- insertion reaction GeCl4 + SiHCl → GeCl3SiHCl2 in the gas phase: ωB97X-D3(BJ) length of the reacting Ge–Cl bond in the first reactant 2.11 angstrom, Mayer bond order of the reacting Ge-Cl bond in the first reactant 1.12, net charge on the Ge atom in reactant 1 by Hirshfeld partitioning 0.42 e
- TS of the protolysis GeCl2(OCH3)2(g) + CH3OH(g) → GeCl(OCH3)3(g) + HCl(g), singlet reaction channel: ωB97X-D3(BJ) length of the breaking Ge–Cl bond 2.82 angstrom, Mayer bond order of the breaking Ge–Cl bond 0.37, length of the breaking H–O bond 1.10 angstrom, Mayer bond order of the breaking H–O bond 0.59, Ge···O separation in the nascent bond 1.87 angstrom, Mayer bond order (MBO) of the Ge–O bond being formed 0.73